First-principles data

r2SCAN gives ZrPO₄F (space group C2/c) (at 600 K) a median group velocity of heat-carrying phonons along the direction of lowest thermal conductivity of 1.6 km s⁻¹ and a median lifetime of phonons carrying heat along the worst-conducting direction of 2.1 ps.
r2SCAN predicts that NpCuKS₃ (space group Cmcm) (at 300 K) has a median group velocity of heat-carrying phonons along the direction of lowest thermal conductivity of 1.2 km s⁻¹ and a median lifetime of phonons carrying heat along the worst-conducting direction of 22 ps.
r2SCAN gives YCN₂F (space group P2₁/m) (at 600 K) a median group velocity of heat-carrying phonons along the direction of lowest thermal conductivity of 2.1 km s⁻¹ and a median lifetime of phonons carrying heat along the worst-conducting direction of 3.1 ps.
r²SCAN+rVV10 predicts that AuAsSe (space group Pca2₁) (at 300 K) has a median v_g of heat-carrying phonons along the κ_max direction of 1.7 km s⁻¹ and a median heat-carrier lifetime in the most thermally conductive direction of 33 ps.
r²SCAN+rVV10 gives CdTmCsTe₃ (space group Cmcm) (at 300 K) a median group velocity of heat-carrying phonons along the direction of lowest thermal conductivity of 0.71 km s⁻¹ and a median lifetime of phonons carrying heat along the worst-conducting direction of 14 ps.
r²SCAN+U+rVV10 gives CoAuF6 (space group P-1) (at 300 K) a median v_g of heat-carrying phonons along the κ_max direction of 1.9 km s⁻¹ and a median heat-carrier lifetime in the most thermally conductive direction of 3.9 ps.
r²SCAN+rVV10 gives AuPS₂ (space group Pm) (at 300 K) a median group velocity of heat-carrying phonons along the direction of lowest thermal conductivity of 1.1 km s⁻¹ and a median lifetime of phonons carrying heat along the worst-conducting direction of 83 ps.
r²SCAN+rVV10 predicts that In₃TeSe₃ (space group R3̄) (at 300 K) has a median group velocity of heat-carrying phonons along the direction of lowest thermal conductivity of 1.3 km s⁻¹ and a median lifetime of phonons carrying heat along the worst-conducting direction of 51 ps.
r2SCAN gives EuSeO₃Cl (space group Pnma) (at 300 K) a median v_g of heat-carrying phonons along the κ_max direction of 2.1 km s⁻¹ and a median heat-carrier lifetime in the most thermally conductive direction of 2.2 ps.
r2SCAN gives Au₂Nb (space group P6/mmm) (at 600 K) (remark: These force constants put the top of the spectrum at 198 cm⁻¹, where frozen waves give 189, so the fit is doubtful) a median v_g of heat-carrying phonons along the κ_max direction of 2.5 km s⁻¹ and a median heat-carrier lifetime in the most thermally conductive direction of 2.9 ps.
r²SCAN+rVV10 gives AlScBa₂S₅ (space group Cmc2₁) (at 300 K) a median group velocity of heat-carrying phonons along the direction of lowest thermal conductivity of 2.1 km s⁻¹ and a median lifetime of phonons carrying heat along the worst-conducting direction of 30 ps.
r²SCAN+rVV10 predicts that HfTe₅ (hafnium pentatelluride) (space group Cmcm) (at 600 K) has a median v_g of heat-carrying phonons along the κ_max direction of 1.3 km s⁻¹ and a median heat-carrier lifetime in the most thermally conductive direction of 4.6 ps.
r2SCAN predicts that HoOCl (space group P4/nmm) (at 600 K) has a median v_g of heat-carrying phonons along the κ_max direction of 2.3 km s⁻¹ and a median heat-carrier lifetime in the most thermally conductive direction of 1.4 ps.
r2SCAN gives CaTaSbO6 (space group P-31c) (at 600 K) a median v_g of heat-carrying phonons along the κ_max direction of 2.5 km s⁻¹ and a median heat-carrier lifetime in the most thermally conductive direction of 5.2 ps.
r²SCAN+rVV10 predicts that Mo2Te3Se (space group P3m1) (at 300 K) has a median v_g of heat-carrying phonons along the κ_max direction of 2.0 km s⁻¹ and a median heat-carrier lifetime in the most thermally conductive direction of 32 ps.
r²SCAN+rVV10 predicts that Ge₂SeS (space group P2₁/m) (at 300 K) has a median v_g of heat-carrying phonons along the κ_max direction of 1.7 km s⁻¹ and a median heat-carrier lifetime in the most thermally conductive direction of 11 ps.
r²SCAN+U gives BaNi₂V₂O₈ (barium nickel vanadate) (space group R3̄) (at 300 K) a median v_g of heat-carrying phonons along the κ_max direction of 2.1 km s⁻¹ and a median heat-carrier lifetime in the most thermally conductive direction of 6.3 ps.
r2SCAN predicts that Al3BC3 (space group P63cm) (at 600 K) has a median group velocity of heat-carrying phonons along the direction of lowest thermal conductivity of 3.1 km s⁻¹ and a median lifetime of phonons carrying heat along the worst-conducting direction of 6.1 ps.
r2SCAN gives Zn₂Ca₂P₃ (space group C2/m) (at 300 K) a median v_g of heat-carrying phonons along the κ_max direction of 2.0 km s⁻¹ and a median heat-carrier lifetime in the most thermally conductive direction of 6.7 ps.
r2SCAN gives beta-Y₂NCl₃ (at 600 K) a median v_g of heat-carrying phonons along the κ_max direction of 2.2 km s⁻¹ and a median heat-carrier lifetime in the most thermally conductive direction of 3.2 ps.
r²SCAN+rVV10 gives 2H-tungsten(IV) telluride (space group P6₃/mmc) (at 300 K) a median v_g of heat-carrying phonons along the κ_max direction of 1.7 km s⁻¹ and a median heat-carrier lifetime in the most thermally conductive direction of 46 ps.
r2SCAN predicts that Sc₂Ba₃H₂O₅ (space group I4/mmm) (at 300 K) has a median group velocity of heat-carrying phonons along the direction of lowest thermal conductivity of 2.2 km s⁻¹ and a median lifetime of phonons carrying heat along the worst-conducting direction of 96 ps.
r2SCAN gives Cr₃KSe₃ (space group P6₃/m) (at 300 K) a median v_g of heat-carrying phonons along the κ_max direction of 1.7 km s⁻¹ and a median heat-carrier lifetime in the most thermally conductive direction of 5.4 ps.
r2SCAN gives alpha-argentic fluoride (space group Pbca) (at 300 K) a median v_g of heat-carrying phonons along the κ_max direction of 1.6 km s⁻¹ and a median heat-carrier lifetime in the most thermally conductive direction of 3.2 ps.
r2SCAN gives IrNa₃O₄ (space group Cmmm) (at 600 K) a median group velocity of heat-carrying phonons along the direction of lowest thermal conductivity of 2.0 km s⁻¹ and a median lifetime of phonons carrying heat along the worst-conducting direction of 2.1 ps.
r²SCAN+rVV10 gives GeAsSe (space group Pnna) (at 600 K) a median group velocity of heat-carrying phonons along the direction of lowest thermal conductivity of 1.2 km s⁻¹ and a median lifetime of phonons carrying heat along the worst-conducting direction of 24 ps.
r²SCAN+U predicts that MnSrTeO₆ (space group P312) (at 600 K) has a median v_g of heat-carrying phonons along the κ_max direction of 2.4 km s⁻¹ and a median heat-carrier lifetime in the most thermally conductive direction of 5.5 ps.
r2SCAN predicts that Eu₂BN₂Br (space group R3̄m) (at 300 K) has a median v_g of heat-carrying phonons along the κ_max direction of 1.4 km s⁻¹ and a median heat-carrier lifetime in the most thermally conductive direction of 11 ps.
r2SCAN predicts that Al₂Rb₂Sb₂O₇ (space group P3̄m1) (at 300 K) has a median group velocity of heat-carrying phonons along the direction of lowest thermal conductivity of 1.7 km s⁻¹ and a median lifetime of phonons carrying heat along the worst-conducting direction of 7.2 ps.
r2SCAN gives Sn₂MgO₃ (space group Pnma) (at 600 K) a median group velocity of heat-carrying phonons along the direction of lowest thermal conductivity of 1.6 km s⁻¹ and a median lifetime of phonons carrying heat along the worst-conducting direction of 6.5 ps.
r²SCAN+rVV10 predicts that MoWTe₂Se₂ (space group P3m1) (at 300 K) has a median v_g of heat-carrying phonons along the κ_max direction of 2.1 km s⁻¹ and a median heat-carrier lifetime in the most thermally conductive direction of 40 ps.
r2SCAN predicts that O3-ScNaO₂ (at 300 K) has a median v_g of heat-carrying phonons along the κ_max direction of 3.3 km s⁻¹ and a median heat-carrier lifetime in the most thermally conductive direction of 2.9 ps.